First-principles data

## wurtzite cadmium(II) telluride, neutral Te_Cd center, 36-atom cell, Te-rich
DFT-PBEsol results
remark: doubtful: it includes the strain energy of another functional's geometry
formation energy E_f: 1.48 eV

## Ga3AlO6 (R3), neutral Al vacancy, 40-atom cell, from the pure elements
SevenNet-0 (machine-learned potential) results
formation energy E_f: 11.75 eV

## Ge2MoSi4W2 (Cm), neutral V_Si center (next to 2 Ge, 3 Si and 5 W), 27-atom cell, from the pure elements
PET-OMAD-S (machine-learned potential) results
formation energy E_f: 2.26 eV

## MgCdSe2 (R3m), neutral Se vacancy (next to 3 Cd and 1 Mg), 28-atom cell, from the pure elements
DFT-r2SCAN results
formation energy E_f: 3.13 eV